Simulation summary

According to r2SCAN meta-GGA, BaCaGe3 [#63] has a wavelength (dip in reflectance) of 690 nm and a reflectance (dip in reflectance) of 37 %.

At the r2SCAN meta-GGA level, UMnGa5 [#123] shows an electrons per atom (filled shells, Ga 4s) of 1.1, a band centre from the Fermi level (filled shells, Ga 4s) of -6.13 eV, an electrons per atom (filled shells, Ga 4p) of 1.9 and a band centre from the Fermi level (filled shells, Ga 4p) of -3.08 eV.